Computed values

Within PBEsol on HSE06 geometries, a silicon-on-carbon antisite defect in 3C-SiC [No. 216] (3C polytype, charge +1, spin 1/2, about Cs symmetry, nucleus: C with 4 Si at 1.88 to 1.89 Å, 3.12 Å from the atom with the most spin) is found to have an isotropic ¹³C hyperfine coupling constant of 2.62 MHz, an anisotropic ¹³C HFC A<sub>aniso</sub> (A∥ = A<sub>iso</sub> + 2A_aniso) of 3.76 MHz and a local spin population from Voronoi analysis of 0.034 electrons. GaN in the flat-layer P6_3/mmc-type hexagonal structure (planarity imposed), 33.3% of cation sites occupied by Gd (ε<sub>xx</sub> = ε<sub>yy</sub> = -3% referred to the wurtzite phase's (0001) plane, one SQS realization, Ga<sub>32</sub>Gd<sub>16</sub>N<sub>48</sub>) was studied in LDA (remark: not checked against measurements), where its ΔE relative to the wurtzite film equals 422.3 meV per formula unit. Aluminum incorporated on the yttrium sublattice in cubic Y<sub>2</sub>O<sub>3</sub> (+2 charge state, total spin 1, Y site with 6 bonds to O averaging 2.28 Å, approximate point group C2) was studied in DD-PBE0 on HSE06 geometries, where its sum of Al atomic spin populations equals -0.01 electrons, its sum of O atomic spin populations equals 2.07 electrons and its sum of Y atomic spin populations equals -0.06 electrons. B bound to the V vacancy in V<sub>2</sub>N [No. 162] (B neighboring 1 N, incl. V vacancy formation, μ_B from B<sub>2</sub>H<sub>6</sub> with H<sub>2</sub> as product, μ_V from pure V) was studied in r2SCAN (remark: not checked against measurements), where its energy of solution ΔE<sub>sol</sub> (ZPE not included) equals 3.19 eV and its zero-point-corrected energy of solution ΔE<sub>sol</sub> equals 2.86 eV. a bilayer of BiTeBr (Te-Bi-Br from the bottom) on BiTeBr (Br-Bi-Te from the bottom) in AcB CaB stacking (sites lettered from the bottom, anions in capitals) was studied in HSE06 on r2SCAN+rVV10 geometries (remark: not checked against measurements), where its E<sub>v</sub>(Γ) vs. top-surface vacuum level equals -6.587 eV, its VBM weight on layer 1 from the bottom equals 50 %, its VBM weight on layer 2 from the bottom equals 50 %, its Γ-valley conduction band edge E<sub>c</sub> relative to the vacuum level on the upper side equals -4.825 eV, its share of the CBM partial charge density in layer 1 from the bottom equals 54 % and its share of the CBM partial charge density in layer 2 from the bottom equals 46 %. An O atom (bonded to 1 In, 1 Ga and 2 Zn; 2.94 Å from the defect) at interstitial H (charge +1; as a hydroxyl; nearest metals Zn at 2.3 Å, Zn at 2.4 Å, Ga at 2.5 Å, Zn at 2.6 Å and Ga at 2.7 Å) in amorphous In-Ga-Zn oxide (In:Ga:Zn = 1:3:6) was studied in HSE06 on r2SCAN geometries (remark: such values missed their lab check; a learned potential made the glass; the sign means little, as η is near 1), where its ¹⁷O quadrupolar coupling constant C_Q equals -2.94 MHz. The complex formed by hafnium incorporated on the silicon sublattice and arsenic incorporated on the silicon sublattice in α-quartz SiO<sub>2</sub> [No. 154] (charge 0, spin 1/2, about C1 symmetry, nucleus: O with 1 Si at 1.62 Å and 1 As at 1.79 Å, 1.79 Å from the atom with the most spin) was studied in r2SCAN on HSE06 geometries (remark: this charge is never the stable one), where its eQV_zz/h at the ¹⁷O nucleus equals -6.31 MHz and its local spin population from Voronoi analysis equals 0.187 electrons. Within optB88-vdW//rev-vdW-DF2, SiHCl<sub>2</sub> on the Si-terminated (10-12) surface of TaSi<sub>2</sub> precovered with 7.9 Br/nm² (1.53 nm² of surface per periodic cell) (remark: the same calculation in rev-vdW-DF2 missed its lab check on clean surfaces; the surface itself rearranges; the layer rearranges into a higher form than its reference, and a lower one may exist; an adsorbed state may be short-lived; the layer has a lower arrangement that the search missed; may include a further rebuilding of the surface) is found to have an adsorption energy penalty vs. the clean surface (positive = weaker binding) of 1.17 eV. Within r2SCAN, Ni interstitial in a-MgSiO<sub>3</sub> (q = +1, mean over supercells) (remark: a learned potential made the glass) is found to have a Bader charge on the nickel (Ni) atom before migration of 0.69 e, an initial-state total magnetic moment for migration of 1 μ_B, a nearest-neighbor distance of Ni in the initial state of migration of 1.95 Å and a distortion energy of the amorphous matrix in the initial state of migration of 0.82 eV. Osmium incorporated on the titanium sublattice in rutile TiO<sub>2</sub> (charge -1, spin 1/2, about C2h symmetry, nucleus: O with 2 Ti at 1.89 to 1.95 Å and 1 Os at 2.02 Å, 2.02 Å from the atom with the most spin, mean of 2 alike) was studied in PBEsol on HSE06 geometries, where its ¹⁷O hyperfine coupling (A<sub>xx</sub> + A<sub>yy</sub> + A<sub>zz</sub>)/3 equals -0.58 MHz, its A<sub>dip</sub>(¹⁷O) (A∥ = A<sub>iso</sub> + 2A_dip) equals -8.23 MHz, its eQV_zz/h at the ¹⁷O nucleus equals -3.39 MHz and its local spin population from Voronoi analysis equals 0.060 electrons. Within LAK on r2SCAN geometries, InGaZnO4 (R3m) with La on 6.25% of the Zn sites (7.7×10²⁰ cm⁻³) (crystal with Ga and Zn in separate layers, periodic array of neutral dopants, at the undoped r2SCAN lattice, no spin-orbit coupling) (remark: not checked against measurements) is found to have a Fermi energy referenced to the CBM (RBA, dopant-free host, same electron density) of 0.971 eV and a Fermi-level density of states N(E<sub>F</sub>) for the same number of electrons in rigid host bands of 1.5e+21 per eV per cm³. An O atom (bonded to 4 In; 3.97 Å from the defect) at interstitial H (charge -1; as H on metal; nearest metals In at 1.8 Å, In at 2.1 Å, In at 2.8 Å, In at 3.1 Å and In at 3.2 Å) in non-crystalline In-Zn oxide of metal composition In:Zn = 5:1 was studied in r2SCAN (remark: such values missed their lab check; a learned potential made the glass; usually not the lowest form at this charge), where its ¹⁷O quadrupolar coupling constant C_Q equals 1.80 MHz and its electric-field-gradient (EFG) asymmetry η equals 0.40. Within r2SCAN, an O atom (bonded to 4 In; 2.72 Å from the defect) at interstitial H (charge -1; as a hydroxyl; nearest metals In at 2.5 Å, In at 2.5 Å, In at 2.8 Å, In at 3.0 Å and In at 3.3 Å) in amorphous In-Ga oxide (In:Ga = 3:1) (remark: not checked against measurements; a learned potential made the glass; it may ionize in a larger cell; metals trap two of the electrons, and in HSE06 such forms are almost never as stable as charge +1; includes a lasting rearrangement of the glass; without the cell's charged background, about 0.2 eV higher per unit of positive charge; with the core hole its sign may differ) is found to have an initial-state O 1s core-level shift (CLS) from the mean O binding energy in the defect-free film of 0.42 eV and an initial-state ΔBE(O 1s) vs. the same atom without the defect of -0.04 eV. Within rev-vdW-DF2, chd(ads) → cyclo[CH<sub>2</sub>CHCHCHCHCH](ads) + H(ads) on C<sub>6</sub>H<sub>6</sub>-precovered Mo(110) (1.7 C<sub>6</sub>H<sub>6</sub> per nm²) (1.75 nm² cell, chd: 1,3-cyclohexadiene) (remark: this method missed its lab check on clean surfaces' barriers; any barrier to entering the layer is left out) is found to have a transition-state energy relative to the gas-phase reactant of -2.26 eV. Within ωB97M-V/SMD//B3LYP-D4, the first transition state in the aqueous cleavage of the Si-C bond of Si(CH3)(OH)2-CH3 (a cluster model of a low-k organosilicate) by OH⁻ (3 further explicit waters, etchant at 1 mol/L, associative path; at this point: Si-O forms) is found to have a Wiberg bond order between the central Si and the leaving C of 0.79, an intrinsic atomic orbital (IAO) charge on the Si center of 1.69 e, an IAO charge q(C) of the leaving atom of -0.92 e and a Wiberg bond index (WBI) for the incipient Si–O bond of 0.19. SiCl(CH<sub>3</sub>)<sub>3</sub> + HI → SiClI(CH<sub>3</sub>)<sub>2</sub> + CH<sub>4</sub> (gas-phase protonolysis) was studied in CCSD(T)//ωB97X-D3(BJ), where its ΔH of reaction at 298 K equals -82.0 kJ mol⁻¹. Co on a Ni site at the Σ9 (221)[1-10] symmetric tilt grain boundary of CsCl-structured NiAl (Ni substitutional site, 2.7 Å off the boundary plane, 1 solute/0.74 nm²) was studied in r2SCAN (remark: not checked against measurements), where its E<sub>seg</sub> vs. substitutional solute in bulk NiAl (E<sub>seg</sub> < 0: segregation favored) equals 0.19 eV. Within r2SCAN+rVV10, a single Rh adatom on the Zr(0001) surface (remark: this method missed its lab check on barriers; the adatom is metastable, as it's lower once it enters or rearranges the surface; the slab's magnetism may be an artefact) is found to have an E<sub>a</sub> for hopping along the fast-diffusion direction of 0.396 eV. Within PBEsol with a finer k-mesh on r2SCAN+rVV10 geometries, a shorted capacitor of tetragonal (P4mm) PbZr0.5Ti0.5O3 (001) between Au(001) electrodes (16 cation planes thick, ending in (Zr,Ti)O2 below and PbO above, ordered alloy, fcc Au strained to fit the film, abrupt single-domain model, polarized away from the top interface) (remark: the same calculation in HSE06 missed its lab check; sensitive to the k-mesh) is found to have an n-type Schottky barrier with polarisation pointing away from the interface of 1.94 eV, an electron barrier Φ<sub>e</sub> at the interface with positive bound polarization charge of 0.39 eV, a hole barrier Φ<sub>h</sub> at the interface with negative bound polarization charge of 0.48 eV and a depth of the valence-band maximum below the electrode Fermi level (P toward the interface) of 2.03 eV. The complex formed by lanthanum incorporated on the hafnium sublattice and fluorine incorporated on the oxygen sublattice in HfO<sub>2</sub> [No. 29] (charge +1, spin 1/2, on the O site with 3 Hf at a mean 2.10 Å, about C1 symmetry, nucleus: F with 2 Hf at 2.11 to 2.18 Å and 1 La at 2.46 Å, part of the defect, 3.41 Å from the atom with the most spin) was studied in r2SCAN on HSE06 geometries (remark: a lower, rearranged state exists; the electron may be partly the host's own), where its local spin population from Voronoi analysis equals 0.000 electrons. Within RPBE//r2SCAN+rVV10, the reaction O-H* + Sn(NMe2)4 → O-Sn(NMe2)3* + HNMe2 (first ligand exchange) on hydroxylated β-Ga2O3(010), with 5.8 terminal OH and 5.8 bridging OH per nm² (1.37 nm² cell) (remark: not checked against measurements) is found to have an initial-state adsorption energy ΔE<sub>ads</sub> (negative if energetically favourable) of 1.20 eV, a final-state energy with the by-product desorbed, referenced to the isolated reactants of -0.11 eV, a ΔE<sub>rxn</sub> (separated reactants → separated products, best site found) of 0.42 eV, a reaction energy from isolated reactants to adsorbed products (before desorption) of 0.67 eV and a ΔE for desorption of the volatile product of -0.78 eV. Within PBEsol on HSE06 geometries, the complex formed by yttrium incorporated on the zirconium sublattice and fluorine incorporated on the oxygen sublattice in zircon-type ZrSiO<sub>4</sub> (charge +1, spin 1/2, about C1 symmetry, nucleus: Zr with 8 O at 2.07 to 2.31 Å, 2.2 Å from the atom with the most spin) is found to have a C<sub>Q</sub>(⁹¹Zr) of -16.3 MHz and a local spin population from Voronoi analysis of -0.008 electrons. Within rev-vdW-DF2, Al(111) with adsorbed WCl<sub>5</sub> and no other surface species or termination layer (0.91 intact molecules per nm²) (remark: the same calculation in r2SCAN+rVV10 missed its lab check) is found to have an adsorption energy (negative if bound) of -2.94 eV. An O atom (bonded to 2 In and 2 Ga; 3.33 Å from the defect) at an O vacancy holding one H (charge +1; as H on metal; the missing O was bonded to 4 In; nearest metals In at 2.1 Å, In at 2.1 Å, In at 2.4 Å, In at 2.5 Å and Ga at 3.4 Å) in non-crystalline In-Ga oxide of metal composition In:Ga = 2:1 was studied in LAK on r2SCAN geometries (remark: such values missed their lab check; a learned potential made the glass), where its ¹⁷O quadrupolar coupling constant C_Q equals 3.23 MHz. Within DD-PBE0 on HSE06 geometries, Hf on Al's site next to interstitial H in theta-Al2O3 [C2/m] (charge +1, spin 1/2, on the Al site with 6 O at a mean 1.93 Å, about Cs symmetry, nucleus: O with 3 Al at 1.77 to 1.88 Å, 2.88 Å from the atom with the most spin) (remark: this charge is never the stable one) is found to have a ¹⁷O hyperfine coupling (A<sub>xx</sub> + A<sub>yy</sub> + A<sub>zz</sub>)/3 of -53.9 MHz, an A<sub>dip</sub>(¹⁷O) (A∥ = A<sub>iso</sub> + 2A_dip) of -6.12 MHz, an eQV_zz/h at the ¹⁷O nucleus of 3.40 MHz and a local spin population from Voronoi analysis of 0.048 electrons. Within ωB97M-V/SMD//B3LYP-D4 with 12 explicit outer waters, [Mo(C<sub>6</sub>H<sub>4</sub>O<sub>2</sub>)(OH)<sub>2</sub>(H<sub>2</sub>O)<sub>2</sub>]⁰(aq) (octahedral, triplet, ligand bound by 2 phenolic O; ligand, in any protonation state: catecholate) is found to have a combined IAO charge of all outer-sphere H2O molecules of 0.11 e. Lanthanum incorporated on the indium sublattice in ordered In<sub>0.25</sub>Al<sub>0.75</sub>As [No. 215] (alloy with an ordered atomic arrangement) was studied in r2SCAN, where its net atomic charge of La from Bader analysis, defect charge state 0 equals 1.66 e. BaTiO<sub>3</sub> in the perovskite structure with 1 Sr and 1 Hf substituting for Ba and Ti, respectively, per 8 f.u. (one quasi-random supercell, stress: none, space group: R3m, pseudocubic axes: a ≤ b ≤ c) was studied in PBEsol on r2SCAN+rVV10 geometries (remark: not checked against measurements), where its average Born effective charge of O along the a axis equals -2.97 e, its ⟨Z*<sub>bb</sub>⟩ of O equals -2.97 e and its average c-axis Born charge of oxygen equals -2.97 e. Within RPBE//rev-vdW-DF2, breakdown of HfH(NH)F already adsorbed on Hf/N-terminated HfN(100) into HfHF* and NH* is found to have a forward activation barrier from the adsorbed reactant of 2.60 eV. Phosphorus incorporated on the aluminum sublattice in ordered Ga<sub>0.5</sub>Al<sub>0.5</sub>Sb [No. 115] (alloy with an ordered atomic arrangement) was studied in DD-RSH-CAM, where its zero-phonon transition energy for hole capture by the q = 0 defect equals 0.67 eV, its lattice reorganization energy λ (h⁺ capture, initial q = 0) equals 0.10 eV, its ⟨ħω⟩ (h⁺ capture, initial q = 0) equals 24 meV, its lower bound on the Huang–Rhys factor S for hole capture in charge state 0 equals 4.1, its classical nonradiative hole-trapping barrier (defect charge 0 before capture) equals 0.81 eV and its emission maximum assuming radiative hole capture by a center of charge 0 equals 0.57 eV. wurtzite AlN with As on 4.17% of the anion sites (stress-free, Al48N46As2 cell, lowest unconstrained path found for polarization reversal in 48 formula units) was studied in r2SCAN+rVV10, where its transition-state cell volume normalized per cation site equals 21.81 Å3, its lattice parameter ratio c/a of the transition-state structure equals 1.607 and its computed band gap (at the transition state) equals 3.45 eV. Within HSE06, Mn on Ga's site next to a vacancy of Ga in wurtzite GaN [P63mc] (charge -3, spin 2, about Cs symmetry, nucleus: Ga with 4 N at 1.92 to 1.96 Å, 3.24 Å from the atom with the most spin, mean of 2 alike) (remark: may be spin-contaminated) is found to have a ⁶⁹Ga nuclear quadrupole coupling eQV_zz/h of -10.6 MHz, an EFG asymmetry (V<sub>xx</sub> − V<sub>yy</sub>)/V<sub>zz</sub> of 0.23, a local spin population from Voronoi analysis of 0.008 electrons, a PAW-sphere s spin population of the atom of 0.002 electrons, a p-projected spin magnetization within the atom's PAW sphere of 0.003 electrons and an atomic d spin population ρ<sub>d</sub> (PAW sphere) of 0.002 electrons.